[r2SCAN+rVV10] tetragonal HfO2:Mg,Mo (P42/nmc, 6.25% Mg and 6.25% Mo relative to all cations), fully relaxed, single Hf28Mg2Mo2O64 SQS (remark: not checked against measurements; the tetragonal cell is distorted, and is tetragonal only on average): mean optical permittivity = 4.84
[transition-state theory on RPBE//r2SCAN+rVV10] hydroxylated bixbyite In2O3(111) with 3.4 bridging OH/nm², reaction (O)2InMe* + H2O → (O)2In(OH)* + CH4 (co-reactant's ligand exchange; following O-H* + InMe3 → O-InMe2* + CH4 and then O-H* + O-InMe2* → (O)2InMe* + CH4; the grafted In is bonded to three O of the surface), 1.78 nm² slab cell (remark: r2SCAN+rVV10 missed its lab check on barriers; the barrier may be largely the molecule's release from another site): log10 of the rate of crossing the barrier in s⁻¹ (from the gas at 1 Torr, per free site, 100 °C) = -14.7, log10 of the rate of crossing the barrier in s⁻¹ (from the gas at 1 Torr, per free site, 200 °C) = -11.1, log10 of the rate of crossing the barrier in s⁻¹ (from the gas at 1 Torr, per free site, 300 °C) = -8.8, log10 of the rate of crossing the barrier in s⁻¹ (from the gas at 1 Torr, per free site, 400 °C) = -7.1